Simulation summary

formula & system & theory & remark & result \\
\hline
bare β-Ga2O3(010) & surface Ga atom (bonded to 5 O; 1.7 Å below the adsorbate-free surface's top heavy atom) beside reacted AlMe2Cl (split into CH3AlCl (on Ga and O) and CH3 (on Ga)), coverage 0.73 per nm² & HSE06 ΔSCF on r2SCAN+rVV10 geometries & its lab check passed, but had no case like this; the surface is metastable, as it has a lower form; other products may be lower & Ga 2p3/2 core-level shift with respect to the substrate line 0.51 eV \\
a-InGaZnO4 (6.9 OH/nm²) & surface Ga atom (bonded to 3 O, and to N of the adsorbate; 1.3 Å below the adsorbate-free surface's top heavy atom) beside the adsorbed product of the step O-Sn(iPr)(NMe2)2* + H2O → O-Sn(iPr)(NMe2)(OH)* + HNMe2 (earlier: Sn(iPr)(NMe2)3 binds at O-H and loses NMe2 as HNMe2), coverage 0.86 per nm² & r2SCAN ΔSCF on r2SCAN+rVV10 geometries & its lab check passed, but had no case like this; one small patch, and a learned potential made the glass; the surface is metastable, as it has a lower form; the product may have lower forms & Ga 2p3/2 core-level shift with respect to the substrate line 0.43 eV; initial-state component of the Ga 2p3/2 binding energy shift with respect to the substrate line 0.25 eV; screening component of the substrate-referenced gallium 2p3/2 binding-energy shift 0.18 eV \\
bare (100) face of TiN & Ga atom (in C4H10Ga; bonded to 2 C, and to N and Ti of the surface) of the adsorbed product of the step GaEt3 → GaEt2* + Et*, coverage 0.86 per nm² & r2SCAN ΔSCF on r2SCAN+rVV10 geometries & not checked against measurements; the product may have lower forms & ΔBE Ga 2p3/2 + φ (ref. Ga bonded to 3 C in gaseous GaEt3, φ of the adsorbate-free surface) -3.78 eV; initial-state part of the Ga 2p3/2 shift (relative to Ga bonded to 3 C in gaseous GaEt3, after adding the adsorbate-free surface's work function) -0.92 eV; final-state (screening) part of the Ga 2p3/2 shift (relative to Ga bonded to 3 C in gaseous GaEt3, after adding the adsorbate-free surface's work function) -2.86 eV \\
bare (110) face of GaAs & surface Ga atom (bonded to 3 As, and to N of the adsorbate; 0.4 Å below the adsorbate-free surface's top heavy atom) beside the adsorbed product of the step N2H4 → NHNH2* + H* (N2H4 dissociates at a bond to H), coverage 0.74 per nm² & PBEsol ΔSCF on r2SCAN+rVV10 geometries & its lab check passed, but had no case like this; the product may have lower forms & Ga 2p3/2 core-level shift with respect to the substrate line 0.31 eV \\